Simulation summary

| compound | space group | case | method | remark | result |
|---|---|---|---|---|---|
| TlRhCrO6 | #149 | - | PBEsol | - | formation enthalpy -1.1 eV atom⁻¹ |
| Ca4O2TeSe | #38 | - | HSE06 | - | lowest photon energy hν with α ≥ 10 μm⁻¹ 3.730 eV; reflectance R at λ = 589 nm 15.02 %; index of refraction n for 589 nm light 2.265; imaginary part of the refractive index at 589 nm 0.000; index of refraction n for 193 nm light 2.184; imaginary part of the refractive index at 193 nm 1.831 |
| δ-TiH2 | #225 | +1% uniaxial strain along [110] | r2SCAN | doubtful: the cells may differ in a second way, such as a distortion that only some of them made, so their differences needn't come from the stated change; without LO-TO splitting | maximum zone-center phonon frequency (no LO-TO splitting) 1399 1/cm |
| Cs3KPd2H4 | #38 | - | PBEsol | - | electron effective mass 0.37 mₑ |